Simulation summary

r²SCAN+rVV10 predicts that the reaction NH2* + H2S → SH* + NH3 (surface group's replacement) on amorphous Si3N4 with 4.3 NH2 and 4.3 NH per nm² (1.16 nm² cell) (remark: not checked against measurements; includes a rearrangement after desorption; its edge-sharing tetrahedra may be unusually reactive; one patch of a glass that a learned potential made; the by-product is still bonded) has a desorption energy of the gaseous product of -0.29 eV.

ωB97M-V//r²SCAN+rVV10 gives the reaction O-H* + Ti(OiPr)4 → O-Ti(OiPr)3* + iPrOH (first ligand exchange) on hydroxylated m-HfO₂ ((-111)) with surface densities of 2.3 terminal OH, 2.3 bridging OH and 2.3 H₂O per nm² (1.31 nm² surface cell) (remark: not checked against measurements; includes a rearrangement after desorption) a desorption energy of the gaseous product of 0.06 eV.